DFT results

According to r²SCAN+U, Y4MgMn3O12 (space group P-1) has an elastic constant (C11) of 288 GPa, an elastic constant (C12) of 122 GPa, an elastic constant (C13) of 124 GPa, an elastic constant (C22) of 266 GPa, an elastic constant (C23) of 146 GPa and an elastic constant (C33) of 266 GPa.
At the r2SCAN level, Sm2Co3Ga9 (space group Cmcm) shows an elastic constant (C11) of 227 GPa, an elastic constant (C12) of 92.5 GPa, an elastic constant (C13) of 56.1 GPa, an elastic constant (C22) of 226 GPa, an elastic constant (C23) of 65.6 GPa and an elastic constant (C33) of 195 GPa.